Simulation summary

Crystal, System, Method, Remark, Result
HfAl2O5 glass, "reaction Hf-O + HF → Hf-F + H-O of one molecule with one Hf-O bond, at one 2.23 Å bond picked as typical, with the attacked Hf bonded to 5 O, and the leaving O to 1 Al and 2 Hf at angles of 100° and 140° to the bond, in the product", r2SCAN+rVV10, a learned potential made the glass; other bonds change too; the molecule falls apart with no barrier, distance from the attacked Hf to the leaving O 3.56 Å; distance from the attacked Hf to the molecule's F 1.96 Å; distance from the molecule's F to the transferred H 1.43 Å; distance from the leaving O to the transferred H 1.00 Å
amorphous HfSiO4, "reaction Hf-O + H2 → Hf-H + H-O of one molecule with one Hf-O bond, at one 2.06 Å bond picked as typical, with the attacked Hf bonded to 6 O, and the leaving O to 3 Hf at angles of 111° and 115° to the bond, in the product", r2SCAN+rVV10, a learned potential made the glass; other bonds change too; the attacked bond doesn't fully break, distance from the attacked Hf to the leaving O 2.23 Å; distance from the attacked Hf to the molecule's attacking H 2.07 Å; distance from the molecule's attacking H to the transferred H 2.30 Å; distance from the leaving O to the transferred H 0.99 Å
Hf2Si2O5N2 glass, "reaction Hf-O + H2O → Hf-OH + H-O of one molecule with one Hf-O bond, product state at one 2.21 Å bond chosen for a low-energy transition state, attacked Hf bonded to 6 O, leaving O bonded to 3 Hf at 99° and 137° to that bond", r2SCAN+rVV10, a learned potential made the glass; other bonds change too; the attacked bond doesn't fully break, distance from the attacked Hf to the leaving O 2.37 Å; distance from the attacked Hf to the molecule's O 2.17 Å; distance from the molecule's O to the transferred H 3.47 Å; distance from the leaving O to the transferred H 0.97 Å
HfO2 glass, "reaction Hf-O + H2O → Hf-OH + H-O of one molecule with one Hf-O bond, precursor complex for attack at the Hf of one HfO7 unit, on a typical 2.48 Å bond whose leaving O is shared by 3 Hf at 96° and 138° to it", r2SCAN+rVV10, a learned potential made the glass; other bonds change too, distance from the attacked Hf to the leaving O 3.10 Å; distance from the attacked Hf to the molecule's O 2.78 Å; distance from the molecule's O to the transferred H 1.02 Å; distance from the leaving O to the transferred H 1.65 Å